a-InGaZnO4 at a low density of 5.24 g/cm³, Zn atom (bonded to 5 O; 2.83 Å from the defect) at interstitial H (charge +1; as a hydroxyl; nearest metals In at 2.6 Å, Zn at 2.6 Å, Ga at 2.7 Å, In at 2.8 Å and Zn at 2.8 Å) by LAK on r2SCAN geometries (remark: such values missed their lab check; a learned potential made the glass) -> C_Q(⁶⁷Zn) 23.1 MHz
amorphous In-Ga-Zn-O (In:Ga:Zn = 5:1:6), Zn atom (bonded to 4 O; 2.53 Å from the defect) at interstitial H (charge -1; as a hydroxyl; nearest metals Zn at 2.4 Å, Zn at 2.5 Å, In at 2.7 Å, Zn at 2.9 Å and Zn at 3.3 Å) by LAK on r2SCAN geometries (remark: such values missed their lab check; a learned potential made the glass; it may ionize in a larger cell; metals trap two of the electrons, and in HSE06 such forms are almost never as stable as charge +1) -> C_Q(⁶⁷Zn) -21.7 MHz
bare Ru(0001), surface Ru atom (bonded to 9 Ru, and to N of the adsorbate; level with the adsorbate-free surface's top heavy atom) beside intact adsorbed pyridine, coverage 0.99 per nm² by r2SCAN+rVV10 -> d_min(Ru–Ru) 2.58 Å, longest Ru–Ru bond 2.78 Å, bond length between surface Ru and adsorbate N 2.08 Å
Al3O3N (amorphous), one Ar atom, lowest-energy interstitial site of one cell, centre 2.14 Å from the nearest pristine host atom, shortest contact with the host Ar···Al 2.49 Å by rev-vdW-DF2 on r2SCAN+rVV10 geometries (remark: not checked against measurements; a learned potential made the glass; bonds of the glass change) -> gas insertion energy E_ins (w.r.t. the free gas, negative for binding) 2.27 eV
Ru at the coincidence interface of Cu(111) with two sheets of graphene, interfacial area of 0.66 nm² per solute, 12:13 surface-cell matching, rotated 16.1°, strains of -1.5% and -1.5% applied to the graphene by rev-vdW-DF2 (remark: the same calculation in r2SCAN missed its lab check; an idealized interface, with no sites tried inside the graphene) -> Rice-Wang work-of-separation change ΔW_sep per segregated atom ending up on the exposed graphene (positive if strengthening) 4.29 eV
Si-terminated hexagonal MoSi2(10-11) with adsorbed SiHCl3 by r2SCAN+rVV10//rev-vdW-DF2 (remark: the same calculation in rev-vdW-DF2 missed its lab check on binding energies) -> harmonic ΔG_ads at 200 °C, 10 Pa 0.77 eV, harmonic ΔG_ads at 300 °C, 10 Pa 1.00 eV, harmonic ΔG_ads at 400 °C, 10 Pa 1.23 eV
reaction MoCl5* + H* → MoCl4* + HCl* on Mo(110) precovered with 10.7 H per nm², cell cross-section 1.12 nm^2 by harmonic transition-state theory on r2SCAN+rVV10//rev-vdW-DF2 (remark: the same calculation in rev-vdW-DF2 missed its lab check on clean surfaces' barriers; the layer rearranges into a higher form than its reference, and a lower one may exist; an adsorbed state may be short-lived; it may split as it lands; a ligand has nearly left the adsorbed molecule; only an estimate, as no saddle converged; may be too fast, as any rise to the separated fragments isn't counted) -> log10 of the forward rate coefficient in s⁻¹ per surface site at 200 °C, for unit coverages of the reactants -7.9, log10 of the forward rate coefficient in s⁻¹ per surface site at 300 °C, for unit coverages of the reactants -4.2, log10 of the forward rate coefficient in s⁻¹ per surface site at 400 °C, for unit coverages of the reactants -1.6
HCOOH/Ir(211) by rev-vdW-DF2 (remark: this method missed its lab check) -> surface binding energy of the adsorbate, E_b (negative if bound) -1.11 eV, formation energy E_f with respect to gaseous H2O, CH4 and H2 0.85 eV
monoclinic HfO2(001) between Ti3AlC(001) electrodes, Hf atom (bonded to 5 O at 1.97 to 2.29 Å and 1 N at 2.75 Å; bonded to the added N; 2.7 Å into the monoclinic HfO2(001) from the electrode's outer plane) at interstitial N (0.4 Å outside the electrode's outer plane) in a stack by LAK ΔSCF on r2SCAN geometries (remark: atoms' shifts narrowly missed their lab check; one small model of the interface; the stack's own moments are left out; without the defect, a final state screened by an electron from the metal, up to 1 eV under the poorly screened one; a final state screened by an electron from the metal, up to 1 eV under the poorly screened one; the frozen core made Hf's shifts 21% too large in test molecules) -> ΔBE (Hf 4f, same atom, with defect minus without) 0.30 eV
OH-terminated amorphous HfO2 (6.7 OH nm⁻²), tetrakis(ethylmethylamido)hafnium adsorbed on a full inhibitor layer of (dimethylamino)trimethylsilane (bound by SiMe3(NMe2) + H* → SiC3H9* + C2H7N; 2.5 per nm²), less one molecule per cell,, simulation cell cross-section 1.19 nm² by HSE06-D3(BJ)//r2SCAN+rVV10 (remark: not checked against measurements; crowded by its periodic images; one patch of a glass that a learned potential made) -> molecular E_ads, negative for exothermic adsorption -1.41 eV
a-In2O3, In atom (neighbours O at 2.02, 2.04, 2.08 and 2.14 Å; nearest metal In at 3.33 Å; 2.19 Å from the defect) at an O vacancy (charge +2; the missing O was bonded to 4 In; nearest metals In at 2.1 Å, In at 2.2 Å, In at 2.9 Å, In at 3.0 Å and In at 3.9 Å) by LAK ΔSCF on r2SCAN geometries (remark: not checked against measurements; a learned potential made the glass; without the cell's charged background, about 0.2 eV higher per unit of positive charge) -> indium 3d core-level binding energy minus its mean value in the film without defects 0.35 eV
gaseous MnCl(CO)4, name: tetracarbonylchloromanganese by B2GP-PLYP-D3(BJ)//ωB97X-D3(BJ) (remark: not checked against measurements; spin-contaminated) -> EA (vertical) 1.34 eV, adiabatic electron affinity (EA_a) 1.92 eV, anion VDE 2.13 eV
reaction Ti(Cp)* + H* → Ti* + CpH* on N/Ti-terminated TiN(100) by r2SCAN+rVV10//rev-vdW-DF2 (remark: the same calculation in rev-vdW-DF2 missed its lab check; a lower minimum lies just before the saddle; the top lies below the separated reactants or products) -> energy barrier measured from the isolated adsorbed reactants 2.47 eV
dissociative ionization of gas-phase SiH2(NSi2H6) by electron impact to give SiH(NSi2H6)⁺ + H + 2e⁻ by CCSD(T)//ωB97X-D3(BJ) (remark: not checked against measurements) -> thermochemical onset at 0 K 10.47 eV
O-atom transfer Ni(CO)3(g) + N2O(g) → NiO(CO)3(g) + N2(g) by transition-state theory with Eckart tunneling on PBE0-D3(BJ)//ωB97X-D3(BJ) (remark: the same calculation in ωB97M-V missed its lab check on rates; needs a change of spin, so may be far slower; a far lower saddle may exist; a path in another spin may be far faster) -> base-10 logarithm of the bimolecular rate constant in cm³ molecule⁻¹ s⁻¹ for the triplet path at 100 °C in the high-pressure limit -40.7, base-10 logarithm of the bimolecular rate constant in cm³ molecule⁻¹ s⁻¹ for the triplet path at 200 °C in the high-pressure limit -34.6, base-10 logarithm of the bimolecular rate constant in cm³ molecule⁻¹ s⁻¹ for the triplet path at 300 °C in the high-pressure limit -30.7, base-10 logarithm of the bimolecular rate constant in cm³ molecule⁻¹ s⁻¹ for the triplet path at 400 °C in the high-pressure limit -27.9
GaN [P63mc], N vacancy at the threading screw (c-type) dislocation, Burgers vector [0001], line along [0001], lowest core structure found, one defect per 10.4 Å of line by DFT-r2SCAN (remark: this method missed its lab check in Si) -> binding energy to the dislocation in charge state +1 (positive = attractive) 3.02 eV